Calculated properties

Calculations on the (201) surface of ThNi3 (space group Pmma) (no spin) with r2SCAN+rVV10 yield an electron work function of 3.73 eV.

Calculations on LiMg3InTeSe4 (space group P1) with r2SCAN+rVV10 yield a shear modulus of 15 GPa and a Young's modulus of 41 GPa.

Calculations on SrBi2O4 (space group P2_1/m) with r2SCAN+rVV10 yield an E_f of -1.83 eV per atom.

With HSEsol, we obtain for MgZnBe2Te4 (space group I-4) an E_f of -0.62 eV per atom.